Calculated properties

| formula | system | method | remark | vacuum level at the polarization's positive face minus that at its negative face [eV] |
|---|---|---|---|---|
| substrate-free HfO2 film with a thickness of 8 cation layers, cut parallel to the (101) plane of the polar Pca21 crystal | top and bottom surfaces each with 1 adsorbed NH3 per 36 Å² cell, polar direction c | LDA on r²SCAN+rVV10 geometries | not checked against measurements; it may have no barrier to the lower form; sensitive to the arrangement of H; only metastable | -1.99 |
| substrate-free Hf0.5Zr0.5O2 film with a thickness of 7 cation layers, cut parallel to the (011) plane of the polar Pca21 crystal | spontaneous polarization along c, Hf/Zr/Hf/Zr plane sequence, bare slab | LDA on r²SCAN+rVV10 geometries | not checked against measurements; it may have no barrier to the lower form; only metastable | -1.66 |
| a free-standing (011) film of 8 cation layers cut from polar orthorhombic (Pca21) ZrO2 | polar axis c, with 1 × (F⁻ added on the positive face and H⁺ added on the negative face) per 38 Å² cell | HSE06 on r²SCAN+rVV10 geometries | not checked against measurements; sensitive to the arrangement of H | 2.57 |